First-principles data

At the DFT (r2SCAN) level, the Zn_i defect in Hf2Al4C5 [No. 166] (remark: with one Al atom pushed out of its site) shows an insertion voltage for a single Zn atom of -0.74 V and a ΔV_rel(Zn_i) of 7.5 Å^3.

According to DFT (r2SCAN), the Zn_i defect in Cu3Ti-type Cu3Sn has an insertion voltage for a single Zn atom of -0.94 V, a ΔV_rel(Zn_i) of 27.5 Å^3 and a change in the cell's net magnetic moment due to a single zinc interstitial of 0.00 μ_B.

At the DFT (r2SCAN) level, the Zn_i defect in NiPt3Si4 [No. 11] (remark: with one Ni atom pushed out of its site) shows an insertion voltage for a single Zn atom of -0.90 V and a ΔV_rel(Zn_i) of 17.7 Å^3.

At the DFT (r2SCAN) level, the Zn_i defect in BaCu10P4 [No. 12] (remark: with one Cu atom pushed out of its site) shows an insertion voltage for a single Zn atom of -0.17 V and a ΔV_rel(Zn_i) of 24.6 Å^3.

According to r2SCAN+rVV10, the Zn_i defect in Na2CdGe2Se6 [No. 9] has an insertion voltage for a single Zn atom of -0.04 V, a ΔV_rel(Zn_i) of 11.5 Å^3 and a change in the cell's net magnetic moment due to a single zinc interstitial of 0.00 μ_B.

According to DFT (r2SCAN), the Zn_i defect in alpha-NbO2 [No. 88] has an insertion voltage for a single Zn atom of -1.27 V, a ΔV_rel(Zn_i) of 8.5 Å^3 and a change in the cell's net magnetic moment due to a single zinc interstitial of 0.00 μ_B.

At the DFT (r2SCAN) level, the Zn_i defect in ScZrN [No. 187] shows an insertion voltage for a single Zn atom of -0.17 V, a ΔV_rel(Zn_i) of 11.2 Å^3 and a change in the cell's net magnetic moment due to a single zinc interstitial of 1.99 μ_B.

At the DFT (r2SCAN) level, interstitial Zn in Lu2Ge2O7 [C2/m] shows an insertion voltage for a single Zn atom of -1.20 V, a ΔV_rel(Zn_i) of 9.5 Å^3 and a change in the cell's net magnetic moment due to a single zinc interstitial of 0.00 μ_B.

According to DFT (r2SCAN), the Zn_i defect in Hf2CN [No. 166] (remark: with one N atom pushed out of its site) has an insertion voltage for a single Zn atom of -3.99 V and a ΔV_rel(Zn_i) of 23.2 Å^3.